Compound, Symmetry, Theory, Result
SrY3Si8CN13, P3, r2SCAN meta-GGA, bulk modulus 180 GPa
MgFe6Sn6, #71, r2SCAN meta-GGA, bulk modulus 99 GPa
LaNi2As2, #62, r2SCAN meta-GGA, volume 18 Å³ per atom
Zn4Al6S13, #217, HSE06 hybrid DFT, calculated band gap 3.3 eV